First-principles data

HSE06 run on defective WZ AlN ([V_cation] = 2.08% of cation sites, [V_N] = 2.08% of N sites, mutually compensating), σ = 0, Al₄₇N₄₇ supercell, monodomain finished: piezoelectric constant d33 = 6.1 pm/V, piezoelectric constant d31 = -2.4 pm/V, piezoelectric constant d15 = -2.7 pm/V, piezoelectric constant d33,f of a clamped film (along c) = 4.59 pm/V
PBEsol run on Y-substituted polar orthorhombic Hf₀.₂₅Zr₀.₇₅O₂ with Y on 12.5% of cation sites and 3.12% of the O sites vacant to compensate it, σ = 0, Zr₂₁Hf₇Y₄O₆₂ SQS (one configuration), monodomain, direction 1 = longest axis, direction 3 = +P defined from the fluorite structure (remark: not checked against measurements; a more distorted form of the stress-free polar phase is lower) finished: piezoelectric constant d33 = -2.1 pm/V, piezoelectric constant d31 = 2.8 pm/V, piezoelectric constant d32 = -3.0 pm/V, piezoelectric constant d15 = 3.7 pm/V, piezoelectric constant d24 = 13.7 pm/V, piezoelectric constant d33,f of a clamped film (along c) = -2.26 pm/V
r2SCAN+rVV10 run on hexagonal wurtzite Al₀.₆₇Sc₀.₃₃N having Mg on 6.25% of its cation sites and compensating vacancies on 2.08% of its N sites, fully relaxed, single Al₂₉Sc₁₆Mg₃N₄₇ SQS, single domain (remark: this method missed its lab check) finished: piezoelectric constant d33 = 28.4 pm/V, piezoelectric constant d31 = -9.9 pm/V, piezoelectric constant d15 = -2.7 pm/V, piezoelectric constant d33,f of a clamped film (along c) = 14.80 pm/V
r2SCAN run on B-substituted wurtzite Al₀.₆₇Sc₀.₃₃N (4.17% cation-site substitution), fully relaxed, single Al₃₀Sc₁₆B₂N₄₈ SQS, single domain (remark: the same calculation in r2SCAN+rVV10 missed its lab check) finished: piezoelectric constant d33 = 24.2 pm/V, piezoelectric constant d31 = -8.7 pm/V, piezoelectric constant d15 = -2.1 pm/V, piezoelectric constant d33,f of a clamped film (along c) = 13.32 pm/V
r2SCAN run on polar orthorhombic (Pca21) Hf0.5Zr0.5O2 with Y on 12.5% of the cation sites and Nb on 12.5% of the cation sites, stress-free, one quasi-random Hf12Zr12Y4Nb4O64 cell, single domain, axis 1 the long one and 3 along the polarization as counted from fluorite (remark: not checked against measurements) finished: piezoelectric constant d33 = -2.3 pm/V, piezoelectric constant d31 = -7.6 pm/V, piezoelectric constant d32 = -2.7 pm/V, piezoelectric constant d15 = -5.3 pm/V, piezoelectric constant d24 = 9.4 pm/V, piezoelectric constant d33,f of a clamped film (along c) = -4.87 pm/V
LDA run on Ca-Ge co-doped wurtzite AlN with 25% Ca and 25% Ge on the cation sites, fully relaxed, single Al₂₄Ca₁₂Ge₁₂N₄₈ SQS, single domain (remark: the same calculation in r2SCAN+rVV10 missed its lab check) finished: piezoelectric constant d33 = 10.1 pm/V, piezoelectric constant d31 = -4.4 pm/V, piezoelectric constant d15 = -4.5 pm/V, piezoelectric constant d33,f of a clamped film (along c) = 6.22 pm/V
HSE06 run on polar orthorhombic (Pca21) HfO2 with Sm on 18.8% of the cation sites and compensating vacancies on 4.69% of the O sites, stress-free, one quasi-random Hf26Sm6O61 cell, single domain, axis 1 the long one and 3 along the polarization as counted from fluorite (remark: not checked against measurements; the polar phase is strongly distorted) finished: piezoelectric constant d33 = -1.1 pm/V, piezoelectric constant d31 = -0.9 pm/V, piezoelectric constant d32 = -0.5 pm/V, piezoelectric constant d15 = 2.2 pm/V, piezoelectric constant d24 = 6.9 pm/V, piezoelectric constant d33,f of a clamped film (along c) = -1.38 pm/V
r2SCAN run on In-substituted wurtzite GaN (41.7% cation-site substitution), fully relaxed, single Ga₂₈In₂₀N₄₈ SQS, single domain (remark: the same calculation in r2SCAN+rVV10 missed its lab check) finished: piezoelectric constant d33 = 4.4 pm/V, piezoelectric constant d31 = -2.2 pm/V, piezoelectric constant d15 = -4.7 pm/V, piezoelectric constant d33,f of a clamped film (along c) = 3.05 pm/V
PBEsol run on Li-Ti co-doped wurtzite AlN with 8.33% Li and 16.7% Ti on the cation sites, fully relaxed, single Al₃₆Ti₈Li₄N₄₈ SQS, single domain (remark: the same calculation in r2SCAN+rVV10 missed its lab check) finished: piezoelectric constant d33 = 14.1 pm/V, piezoelectric constant d31 = -4.9 pm/V, piezoelectric constant d15 = -2.6 pm/V, piezoelectric constant d33,f of a clamped film (along c) = 9.17 pm/V
HSE06 run on wurtzite GaN with Ca on 25% of the cation sites and Zr on 25% of the cation sites, stress-free, one quasi-random Ga24Ca12Zr12N48 cell, single domain (remark: the same calculation in r2SCAN+rVV10 missed its lab check) finished: piezoelectric constant d33 = 26.7 pm/V, piezoelectric constant d31 = -9.9 pm/V, piezoelectric constant d15 = -3.6 pm/V, piezoelectric constant d33,f of a clamped film (along c) = 13.08 pm/V
r2SCAN+rVV10 run on Ti-doped wurtzite Al₀.₇₅Sc₀.₂₅N with Ti on 12.5% of cation sites and charge-compensating vacancies on 4.17% of cation sites, fully relaxed, single Al₂₈Sc₁₂Ti₆N₄₈ SQS, single domain (remark: this method missed its lab check; uncertain, as one strain is very soft; functionals disagree widely) finished: piezoelectric constant d33 = 48.8 pm/V
PBEsol run on Y-substituted polar orthorhombic Hf₀.₅Zr₀.₅O₂ with Y on 12.5% of cation sites and 3.12% of the O sites vacant to compensate it, σ = 0, Hf₁₄Zr₁₄Y₄O₆₂ SQS (one configuration), monodomain, direction 1 = longest axis, direction 3 = +P defined from the fluorite structure (remark: not checked against measurements; functionals disagree widely) finished: piezoelectric constant d33 = -1.2 pm/V, piezoelectric constant d33,f of a clamped film (along c) = -1.41 pm/V
PBEsol run on W-substituted orthorhombic Pca2_1 HfO₂ (W on 6.25% of cation sites) compensated by vacancies on 3.12% of cation sites, σ = 0, Hf₂₉W₂O₆₄ SQS (one configuration), monodomain, direction 1 = longest axis, direction 3 = +P defined from the fluorite structure (remark: not checked against measurements) finished: piezoelectric constant d33 = -2.4 pm/V, piezoelectric constant d31 = -4.8 pm/V, piezoelectric constant d32 = -1.7 pm/V, piezoelectric constant d15 = -3.4 pm/V, piezoelectric constant d24 = 6.6 pm/V, piezoelectric constant d33,f of a clamped film (along c) = -4.30 pm/V
HSE06 run on wurtzite Al0.75Sc0.25N with La on 8.33% of the cation sites, stress-free, one quasi-random Al32Sc12La4N48 cell, single domain (remark: the same calculation in r2SCAN+rVV10 missed its lab check) finished: piezoelectric constant d33 = 16.3 pm/V, piezoelectric constant d31 = -6.2 pm/V, piezoelectric constant d15 = -4.9 pm/V, piezoelectric constant d33,f of a clamped film (along c) = 9.95 pm/V
LDA run on polar orthorhombic (Pca21) Hf0.5Zr0.5O2 with Gd on 12.5% of the cation sites and Ta on 12.5% of the cation sites, stress-free, one quasi-random Hf12Zr12Gd4Ta4O64 cell, single domain, axis 1 the long one and 3 along the polarization as counted from fluorite (remark: not checked against measurements) finished: piezoelectric constant d33 = -3.9 pm/V, piezoelectric constant d31 = -1.6 pm/V, piezoelectric constant d32 = -2.1 pm/V, piezoelectric constant d15 = -2.0 pm/V, piezoelectric constant d24 = 9.4 pm/V, piezoelectric constant d33,f of a clamped film (along c) = -5.27 pm/V
r2SCAN+rVV10 run on polar orthorhombic (Pca21) ZrO2 with Y on 6.25% of the cation sites and compensating vacancies on 1.56% of the O sites, with the dopants filling adjacent cation planes in turn, normal to the polar phase's c axis, stress-free, Zr30Y2O63 cell, single domain, axis 1 the long one and 3 along the polarization as counted from fluorite (remark: not checked against measurements) finished: piezoelectric constant d33 = -0.5 pm/V, piezoelectric constant d31 = 0.4 pm/V, piezoelectric constant d32 = -4.6 pm/V, piezoelectric constant d15 = -0.7 pm/V, piezoelectric constant d24 = 13.0 pm/V, piezoelectric constant d33,f of a clamped film (along c) = -2.00 pm/V